First-principles data

Al2GaN3, film with its surfaces parallel to the (010) planes, ~14 Å thick ({110} of the parent cubic lattice) by HSE06@PBE -> VBM depth below vacuum 6.55 eV
matlockite-type SrFCl [No. 129], (100) surface plane, film 8.3 angstroms in thickness by PBE -> VBM depth below vacuum 6.62 eV
MoSeTe [No. 164], nanosheet, number of layers: 2 by LDA -> VBM depth below vacuum 4.36 eV
In2CTe [No. 160], (11-20) surface plane, film 6.0 angstroms in thickness by PBE+D3(BJ) -> VBM depth below vacuum 4.63 eV
caesium iodide [No. 225], (001) surface plane, film 7.6 angstroms in thickness by r2SCAN -> VBM depth below vacuum 5.70 eV; vs expt.: CsI (Pm-3m): ionisation energy 6.4 eV (photoemission threshold)
Al5P3As2 [Imm2], (010) surface, 9.8 Å film by RPBE -> VBM depth below vacuum 5.54 eV
vacancy-ordered double perovskite rubidium hexabromostannate(IV), (111) surface plane, film 19.1 angstroms in thickness by PBEsol -> VBM depth below vacuum 6.27 eV
AlGa2AsSb2 [No. 44], (010) surface plane, film 4.2 angstroms in thickness by WC -> VBM depth below vacuum 4.84 eV
GaIn2PAs2 [No. 156], (11-20) surface plane, film 8.4 angstroms in thickness by PBE -> VBM depth below vacuum 5.03 eV
Ga4InAlP4As2 [No. 8], (010) surface plane, film 11.9 angstroms in thickness by r2SCAN -> VBM depth below vacuum 5.44 eV
α-Bi2O3 [P21/c], (010) surface, 8.1 Å film by PBEsol -> VBM depth below vacuum 5.11 eV
In2PSb [No. 160], (11-20) surface plane, film 6.6 angstroms in thickness by PBE+D3(BJ) -> VBM depth below vacuum 4.82 eV